r²SCAN+U shifted to the HSE06 gap predicts that K2VBr2F4 in Fmmm has an absorption threshold for vertical transitions at α = 1 μm⁻¹ of 3.72 eV, a computed absorption threshold measured from the band-gap energy of 0.90 eV, an absorption threshold for vertical transitions at α = 10 μm⁻¹ of 3.83 eV, a direct absorption coefficient at 589 nm of 0.00 per μm and an ideal solar cell efficiency for a 0.5 μm thick absorber with direct absorption only of 1.0 %.
r²SCAN shifted to the HSE06 gap predicts that CsRbSiO3 in C2/m has a long-wavelength refractive index of 1.62, a high-frequency dielectric constant ε_∞ of 2.62, a refractive index n (λ = 589 nm) of 1.63, a double refraction at long wavelengths of 0.019, a Δn at 589 nm of 0.020 and an Abbe's number of 61.
r²SCAN+rVV10 predicts that Ba3GeCl2 in Immm has an interband contribution to ε_2 at 0.5 eV of 7.8, an interband contribution to ε_2 at 0.75 eV of 6.7, an interband contribution to ε_2 at 1 eV of 6.5, an interband contribution to ε_2 at 1.25 eV of 5.9, an interband contribution to ε_2 at 1.5 eV of 6.8 and an interband contribution to ε_2 at 2 eV of 5.1.
r²SCAN+rVV10 gives C12H24CoN18O10 in P-1 a formation energy of -0.43 eV per atom.
r²SCAN predicts that CrFeIr2 in Pmmm has an electronic DOS at the Fermi energy of 0.47 per eV per atom.
r²SCAN gives Rb3IrF7 in Cm a magnetic moment on the iridium atom of 0.51 Bohr magnetons.
r²SCAN predicts that LiTaTe3O12 in P1 has a mean net atomic charge of Li from Bader analysis of 0.90 e, a mean net atomic charge of Ta from Bader analysis of 3.11 e, a mean net atomic charge of Te from Bader analysis of 3.56 e and a mean net atomic charge of O from Bader analysis of -1.22 e.
r²SCAN gives copper(II) pyrovanadate in Fdd2 a C44 of 39.8 GPa, a C55 of 36.9 GPa and a C66 of 46.3 GPa.
r²SCAN predicts that PdSnF6 in P-31c has a Pd 4d orbital occupancy per atom of 8.2, a normalized first moment of the occupied Pd 4d projected density of states about the VBM of -1.20 eV, a Sn 5s orbital occupancy per atom of 0.5, a normalized first moment of the occupied Sn 5s projected density of states about the VBM of -7.32 eV, a Sn 5p orbital occupancy per atom of 0.6 and a normalized first moment of the occupied Sn 5p projected density of states about the VBM of -4.89 eV.
r²SCAN predicts that Na3Dy3PaS8 in R-3m has a formation energy of -2.08 eV per atom.
r²SCAN predicts that RuIr4 in I4/m has a bulk modulus B of 372 GPa.
r²SCAN predicts that YZr3Al8 in R3m has a magnetic moment on the yttrium atom of 0.06 Bohr magnetons.
r²SCAN+U gives Zn2NiAsO6 in C2/c a Zn 3d orbital occupancy per atom of 9.9, a normalized first moment of the occupied Zn 3d projected density of states about the VBM of -4.57 eV, a Ni 3d orbital occupancy per atom of 8.1, a normalized first moment of the occupied Ni 3d projected density of states about the VBM of -3.30 eV, an As 4s orbital occupancy per atom of 0.6 and a normalized first moment of the occupied As 4s projected density of states about the VBM of -9.83 eV.
r²SCAN gives Ba4CaAl5Sn in P-6m2 a C11 of 67.8 GPa, a C12 of 13.0 GPa, a C13 of 20.4 GPa, a C33 of 64.7 GPa and a C44 of 22.4 GPa.
r²SCAN+U+rVV10 gives SrPb2MnBr8 in P2/m a hole effective mass at 14° from [101] of 0.56 m_0, a hole effective mass at 17° from [10−1] of 1.7 m_0 and a b-axis hole mass m_h,b of 6.1 m_0.
r²SCAN gives FeRh6Ga in C2/m an electronic DOS at the Fermi energy of 0.73 per eV per atom.